Computed values

Formula	Symmetry	System	Theory	Interatomic distance d_B–O from the defect B, averaged over 2 adjacent O atoms [Å]
alpha-quartz SiO2	P3_221	complex of substitutional B on the Si site and substitutional S on the O site (B_Si–S_O), charge +2, C1 symmetry	RPBE at r2SCAN's lattice	1.341